monoclinic AsOF (space group No. 9), at 2 GPa by HSE06+D3 => V/N 15 Å³/atom
tetragonal MgPt₂Al (space group No. 123), +1% uniaxial strain along [001] by PET-OMAD-S (machine-learned potential) => V/N 15 Å³/atom
orthorhombic Lu₂Cu₂SrPbSe₆ (space group No. 38) by DFT-PBEsol => compression modulus 56 GPa
rhombohedral MnCr₂SnSe₆ (space group No. 146) by MACE-MPA-0 (machine-learned potential) => compression modulus 56 GPa
tetragonal ordered Hf₀.₅Ti₀.₅O₂ (space group No. 113), -0.5% biaxial strain in the (001) plane by DFT (LDA) (remark: doubtful) => average electron effective mass 1.26 m₀
Eu2CuAu3Sn4 (space group C222) by PET-OMat-S (machine-learned potential) => frequency of the lowest Γ-point optical mode (negative values denote imaginary frequencies) -46.58 cm⁻¹
orthorhombic Nb₃W₂Mo₃ (space group No. 71) by r2SCAN+rVV10 => density of states N(E) averaged over approximately E_F ± 0.2 eV 0.440 states/eV per atom
monoclinic NbO₃ (space group No. 11) by r2SCAN+D3(BJ) => ρ 5.763 g cm⁻³, mean NN distance 2.036 angstrom, lattice constant a 4.044 angstrom, lattice parameter b 2.942 angstrom, c lattice constant 6.887 angstrom, angle β between the conventional lattice vectors a and c 97.73 °
rhombohedral Co₂Pt₃ (space group No. 166) by PET-OMat-S (machine-learned potential) => V/N 14 Å³/atom
orthorhombic zirconium monosilicide (space group No. 65) by optB88-vdW => formation energy per atom -0.5 eV per atom; vs expt.: ZrSi (phase not stated): formation enthalpy = -159 kJ/mol
orthorhombic Ti₄V₂Ge₅ (space group No. 72) by HSE12 => computed band gap E_g 0.0 eV
tetragonal Cd₅Sn₃ (space group No. 123) by AM05 => density of states N(E) averaged over approximately E_F ± 0.2 eV 0.388 states/eV per atom
orthorhombic Mo₂WCo₅Ni₄ (space group No. 25), at 4 GPa by DFT-r2SCAN => density of states N(E) averaged over approximately E_F ± 0.4 eV 1.079 states/eV per atom
AlB2 (space group P6/mmm) by GW (G0W0 from PBEsol) => density of states N(E) averaged over approximately E_F ± 0.2 eV 0.118 states/eV per atom
monoclinic Sc₃S₄ (space group No. 12), -2.25% biaxial strain in the (010) plane by TM => density of states N(E) averaged over approximately E_F ± 0.2 eV 0.289 states/eV per atom
cubic Ba₂RhZnSe₆ (space group No. 225) by DFT-r2SCAN (remark: doubtful) => density of states N(E) averaged over approximately E_F ± 0.2 eV 0.792 states/eV per atom